rhombohedral In3AlP3As (No. 160), in the unit cell of In3AlP3Sb; r²SCAN (remark: doubtful); static relative permittivity 13.2
rhombohedral CdCN2 (No. 166), [11-20]–[1-100] shear strain: +2.4%; r²SCAN+D3(BJ); static relative permittivity 10.7
orthorhombic BeZn2Te3 (No. 44); r²SCAN; static relative permittivity 9.8
rhombohedral BaSrHf2O6 (No. 146); GGA-PBEsol; static relative permittivity 13.9